DFT results

We ran LAK on r²SCAN geometries on an O atom (bonded to 3 In and 1 Zn; 3.61 Å from the defect) at interstitial H (charge -1; as a hydroxyl; nearest metals Zn at 2.4 Å, In at 2.6 Å, Ga at 2.6 Å, In at 2.7 Å and In at 2.9 Å) in a-In–Ga–Zn–O with cation ratio In:Ga:Zn = 3:1:1 (remark: such values missed their lab check; a learned potential made the glass; metals trap two of the electrons, and in HSE06 such forms are almost never as stable as charge +1; includes a lasting rearrangement of the glass) and found that its ¹⁷O C_Q is 1.41 MHz.